Computed values

compound & space group & method & CBM effective mass [m₀] \\
\hline
BrCl$_3$Na$_4$ & Pm$\bar{3}$m & DFT (PBE) & 0.37 \\